Computed values

Calculations on Ir2AgZn5 (space group I4/mmm, No. 139) ([100] axis strained by +1%, remaining dimensions unchanged) with DFT (PBEsol) yield a D(E) averaged from about 0.2 eV below to about 0.2 eV above E_F of 0.389 states/eV per atom, a strain energy per atom of 1.084 meV/atom and a uniaxial tensile stress (negative in compression) of 2.696 GPa.
Calculations on Cs2KVBr6 (space group Fm-3m, No. 225) (in the Cs2KVCl6 lattice) with AM05 (remark: doubtful: the average over energy may be far from the value at the Fermi level itself, and can even change the other way) yield a D(E) averaged from about 0.2 eV below to about 0.2 eV above E_F of 0.704 states/eV per atom.